Simulation summary

Task: estimate the r2SCAN molecular dynamics result for the recoil ejection of SiF3 from the surface of initially bare Si(100), with buckled dimers (p(2×2)), then modified (added HF: 6.8 per nm²) (kick along the outward normal to the group SiF3 as a whole, which has 1 Si-Si bond to the surface and whose Si lies 1.17 Å below the highest atom, 1.18 nm² cell at 0 K, one trajectory after a recoil of 4.895 eV).
Answer: SiF3 displacement along the outward normal at t = 16.3 fs 0.53 Å, SiF3 displacement along the outward normal at t = 34.3 fs 1.04 Å, SiF3 displacement along the outward normal at t = 53.8 fs 1.50 Å, SiF3 displacement along the outward normal at t = 82.3 fs 2.01 Å and SiF3 displacement along the outward normal at t = 122.8 fs 2.51 Å